Calculated properties

Zn2Si (Fm-3m, No. 225) | HSE06 | highest zone-centre vibration of the computed cell: 305.3 cm⁻¹
FeRh2In (R-3m), -1% biaxial strain in the (0001) plane | SevenNet-0 (machine-learned potential) (remark: not the ground state) | highest zone-centre vibration of the computed cell: 189.2 cm⁻¹ | energy relative to the unstrained cell: 2.004 meV/atom | mean in-plane stress, positive in tension: -2.061 GPa
Cs5RbAu4I2 (C2/m, No. 12) | HSE06 | highest zone-centre vibration of the computed cell: 75.57 cm⁻¹ | energy of mixing from Cs3Au2I and Rb3Au2I in the Immm structure: 0.934 meV/atom
CsNaMnTe2 (I-4m2) | PET-OMat-S (machine-learned potential) | highest zone-centre vibration of the computed cell: 229.7 cm⁻¹
K3F2Cl (Immm, No. 71) | PBEsol | highest zone-centre vibration of the computed cell: 238.3 cm⁻¹
In2AlGaP3As (Cm) | LDA | highest zone-centre vibration of the computed cell: 404.5 cm⁻¹ | energy of mixing from In2Ga2P3As and In2Al2P3As in the Cmm2 structure: 0.966 meV/atom
NiSn4 (Fmmm, No. 69) | PET-OMat-S (machine-learned potential) | highest zone-centre vibration of the computed cell: 175.1 cm⁻¹
CsRbAu2F8 (Imm2, No. 44) | SevenNet-0 (machine-learned potential) | highest zone-centre vibration of the computed cell: 561.6 cm⁻¹
LaSc5O9 (Cm, No. 8) | PET-MAD-S 1.6 (machine-learned potential) | highest zone-centre vibration of the computed cell: 668.2 cm⁻¹
Mg2Au4Se5S3 (P1, No. 1) | HSE06 | highest zone-centre vibration of the computed cell: 360.2 cm⁻¹ | energy of mixing from MgAu2Se4 and MgAu2S4 in the I41/a structure: 3.710 meV/atom
potassium chromite (Cmcm, No. 63) | r2SCAN | highest zone-centre vibration of the computed cell: 610.7 cm⁻¹ | largest spin moment on one atom: 2.584 μB
MgFe2O3 (C2/m, No. 12), under an applied pressure of 1.5 GPa | PET-OMat-S (machine-learned potential) (remark: not the ground state; doubtful) | highest zone-centre vibration of the computed cell: 516.9 cm⁻¹
MoSe3 (Im-3) | PBEsol | highest zone-centre vibration of the computed cell: 261.1 cm⁻¹
K3Br2ClF6 (C2/m, No. 12) | PBEsol | highest zone-centre vibration of the computed cell: 460.4 cm⁻¹ | energy of mixing from KClF2 and KBrF2 in the C2/m structure: 1.071 meV/atom
Hf2Nb3Mo (Cmmm, No. 65) | SevenNet-0 (machine-learned potential) | highest zone-centre vibration of the computed cell: 144.3 cm⁻¹ | energy of mixing from Hf5Mo and Nb5Mo in the Cmmm structure: 52.31 meV/atom
LaPbO (P4/nmm, No. 129) | PBEsol | highest zone-centre vibration of the computed cell: 489.6 cm⁻¹
TiAs2O6Cl2 (P-3) | r²SCAN+D3(BJ) | highest zone-centre vibration of the computed cell: 949.4 cm⁻¹
K3NaSiCN4 (Cm, No. 8) | PET-OMat-S (machine-learned potential) | highest zone-centre vibration of the computed cell: 1949 cm⁻¹
Na2SrBr4 (C2/m) | r²SCAN+D3(BJ)-ATM | highest zone-centre vibration of the computed cell: 181.3 cm⁻¹
Ag2InSnSb2 (Cm, No. 8) | PET-OMAD-S (machine-learned potential) | highest zone-centre vibration of the computed cell: 161.2 cm⁻¹ | energy of mixing from AgInSb and AgSnSb in the Ima2 structure: 0.144 meV/atom
Cd2SO (Pmc2_1, No. 26) | PBEsol | highest zone-centre vibration of the computed cell: 427.7 cm⁻¹ | energy of mixing from CdS and CdO in the P63mc structure: 29.49 meV/atom
rubidium tetrafluoroaurate (Immm, No. 71) | PBEsol | highest zone-centre vibration of the computed cell: 585.2 cm⁻¹
AlSF (P3m1, No. 156) | PET-MAD-S 1.6+D3(BJ) (machine-learned potential) | highest zone-centre vibration of the computed cell: 824.5 cm⁻¹
PbSn3SeS3 (Amm2, No. 38) | PBEsol | highest zone-centre vibration of the computed cell: 215.0 cm⁻¹
MgCdSe2 (P1, No. 1) | r2SCAN | highest zone-centre vibration of the computed cell: 305.0 cm⁻¹
CaAlGa3O7 (P1, No. 1) | PBEsol | highest zone-centre vibration of the computed cell: 852.7 cm⁻¹ | energy of mixing from CaGa4O7 and CaAl4O7 in the C2/c structure: 2.580 meV/atom
Cs2ThI2Br4 (C2/m) | PBEsol | highest zone-centre vibration of the computed cell: 185.0 cm⁻¹ | energy of mixing from Cs2ThI6 and Cs2ThBr6 in the P-3m1 structure: 2.607 meV/atom | shear modulus (Hill average): 2.95 GPa | Young's modulus (Hill average): 8.09 GPa | Poisson's ratio (Hill average): 0.372 | longitudinal speed of sound in a polycrystal: 1.727 km/s
SrCaNb2N2O4 (I4mm, No. 107) | PBEsol | highest zone-centre vibration of the computed cell: 924.8 cm⁻¹
SrLaF5 (C2/c, No. 15) | r2SCAN | highest zone-centre vibration of the computed cell: 424.9 cm⁻¹
Sn3SiGe4 (P-43m) | HSE06 | highest zone-centre vibration of the computed cell: 357.8 cm⁻¹ | energy of mixing from SiGe and SnGe in the F-43m structure: 33.18 meV/atom
HgZn2SeTe2 (P2, No. 3) | PET-OMat-S (machine-learned potential) | highest zone-centre vibration of the computed cell: 188.9 cm⁻¹
MgLaAgP2 (Cm, No. 8) | PBEsol | highest zone-centre vibration of the computed cell: 313.4 cm⁻¹